1. Ca2RhNiZn [Imm2], at 9 GPa: r2SCAN meta-GGA (remark: without LO-TO splitting) highest phonon wavenumber at q = 0 (without LO–TO splitting) 258 cm⁻¹
2. Cu3Ir4Sn2 [P-3m1]: r2SCAN meta-GGA (remark: without LO-TO splitting) highest phonon wavenumber at q = 0 (without LO–TO splitting) 209 cm⁻¹
3. Sn2GeSi9 [P3m1, #156], +1.2% uniaxial strain along [0001]: r2SCAN meta-GGA (remark: without LO-TO splitting) highest phonon wavenumber at q = 0 (without LO–TO splitting) 471 cm⁻¹
4. MgHfIrZn intermetallic [F-43m, #216]: optPBE-vdW (remark: without LO-TO splitting) highest phonon wavenumber at q = 0 (without LO–TO splitting) 269 cm⁻¹
5. matlockite-type BaFCl [P4/nmm, #129], +2.4% shear strain between [001] and [110]: r2SCAN meta-GGA (remark: without LO-TO splitting) highest phonon wavenumber at q = 0 (without LO–TO splitting) 285 cm⁻¹
6. Heusler TiCu2Al, +3% uniaxial strain along [110]: EAM (force field) (remark: without LO-TO splitting) highest phonon wavenumber at q = 0 (without LO–TO splitting) 273 cm⁻¹
7. BaSbAsO6 [P312, #149], at 16 GPa: SevenNet-l3i5+D3(BJ) (machine-learned potential) (remark: without LO-TO splitting) highest phonon wavenumber at q = 0 (without LO–TO splitting) 761 cm⁻¹
8. Ta4NbW [C2/m]: DFT (PBEsol) (remark: without LO-TO splitting) highest phonon wavenumber at q = 0 (without LO–TO splitting) 210 cm⁻¹
9. scandium nitride Sc2N [P-3m1, #164]: SevenNet-l3i5 (machine-learned potential) (remark: without LO-TO splitting) highest phonon wavenumber at q = 0 (without LO–TO splitting) 427 cm⁻¹
10. BaPdZn2Si [I4mm], +4.5% shear strain between [110] and [001]: SevenNet-l3i5 (machine-learned potential) (remark: without LO-TO splitting) highest phonon wavenumber at q = 0 (without LO–TO splitting) 233 cm⁻¹
11. MgY2SiO6 [I4/m, #87], on the lattice of MgLa2SiO6: DFT (PBEsol) (remark: without LO-TO splitting) highest phonon wavenumber at q = 0 (without LO–TO splitting) 719 cm⁻¹
12. Hf2V3Co intermetallic [R-3m, #166]: DFT (PBEsol) (remark: without LO-TO splitting) highest phonon wavenumber at q = 0 (without LO–TO splitting) 331 cm⁻¹